Calculated properties

harmonic transition-state theory on r2SCAN+rVV10//rev-vdW-DF2 predicts that CHOH* dissociation into CH* and OH* on Ru(0001) (remark: the same calculation in rev-vdW-DF2 missed its lab check on barriers) has a log10 kf(200 °C) in s⁻¹ of 9.8, a log10 kf(300 °C) in s⁻¹ of 10.5, a log10 kf(400 °C) in s⁻¹ of 11.0 and a 300 °C reverse rate constant per site at unit coverages, log10(k/s⁻¹) of -2.5.
harmonic transition-state theory on RPBE//rev-vdW-DF2 gives the decomposition of surface-bound CH3CHC to surface-bound CH2CHC and hydrogen adatom on Mo(321) a log10 kf(200 °C) in s⁻¹ of 11.7, a log10 kf(300 °C) in s⁻¹ of 11.9, a log10 kf(400 °C) in s⁻¹ of 12.1 and a 300 °C reverse rate constant per site at unit coverages, log10(k/s⁻¹) of 3.4.
harmonic transition-state theory on r2SCAN+rVV10//rev-vdW-DF2 predicts that the decomposition of surface-bound N2H4 to surface-bound NH2NH and hydrogen adatom on Rh(111) (remark: the same calculation in rev-vdW-DF2 missed its lab check on barriers; the slab's lower magnetic state isn't used) has a log10 kf(200 °C) in s⁻¹ of 5.4, a log10 kf(300 °C) in s⁻¹ of 6.7, a log10 kf(400 °C) in s⁻¹ of 7.6, a 300 °C reverse rate constant per site at unit coverages, log10(k/s⁻¹) of 1.8 and a log10 of the reaction probability per gas-surface collision at 300 °C of 0.0.
harmonic transition-state theory on r2SCAN+rVV10//rev-vdW-DF2 gives the reaction chain-C6* → CCCC* + C2* on Ir(111) (chain-C6: a chain of bare carbon atoms) (remark: the same calculation in rev-vdW-DF2 missed its lab check on barriers) a log10 kf(200 °C) in s⁻¹ of -7.8, a log10 kf(300 °C) in s⁻¹ of -4.2, a log10 kf(400 °C) in s⁻¹ of -1.7 and a 300 °C reverse rate constant per site at unit coverages, log10(k/s⁻¹) of 0.6.